1. reaction of adsorbed HCOOH with adsorbed Br to give adsorbed HCOO and adsorbed HBr on Mo(321) pre-covered with 6.3 Br atoms per nm², A = 1.11 nm²: r2SCAN+rVV10//rev-vdW-DF2 (remark: the same calculation in rev-vdW-DF2 missed its lab check on clean surfaces' barriers; the layer rearranges into a higher form than its reference, and a lower one may exist) E_TS − E_IS, with the reactants adsorbed separately as the initial state 1.29 eV, reverse activation energy relative to the separately adsorbed products 0.04 eV
2. the reaction Ni(tmeda)Cl* + Al(C2H5)3Cl* → Ni(tmeda)(C2H5)Cl* + Al(C2H5)2Cl* on Al-terminated NiAl(100), tmeda: tetramethylethylenediamine: r2SCAN+rVV10//rev-vdW-DF2 (remark: the same calculation in rev-vdW-DF2 missed its lab check; close to its periodic image, so may depend on the cell's size; a much lower path may exist; only an estimate, as no saddle converged; further bonds break past the saddle) E_TS − E_IS, with the reactants adsorbed separately as the initial state 2.73 eV
3. Si3H8* + F* → SiH3SiH2SiH2* + HF* at the Si-terminated (10-12) facet of TaSi2 with 15.7 F per nm² already preadsorbed, A = 1.53 nm²: RPBE//rev-vdW-DF2 (remark: the surface itself rearranges; the layer rearranges into a lower form than its reference; an adsorbed state may be short-lived; it may split as it lands; the layer rearranges into a higher form than its reference, and a lower one may exist; the layer has a lower arrangement that the search missed; the barrier may be far too high, as the path may not begin at the reactant's lowest pose; the search may have missed a lower arrangement of the layer; may include a further rebuilding of the surface) E_TS − E_IS, with the reactants adsorbed separately as the initial state 3.68 eV
4. *Co(CH2CHCH2)(CO)3 + *H → *Co(CO)3 + *CH3CHCH2 on the mixed Co/Si-terminated CoSi2(110) surface: optB88-vdW//rev-vdW-DF2 (remark: the same calculation in rev-vdW-DF2 missed its lab check; an adsorbed state has a lower form, perhaps behind a barrier; the path may rise further; only an estimate, as no saddle converged) E_TS − E_IS, with the reactants adsorbed separately as the initial state 0.28 eV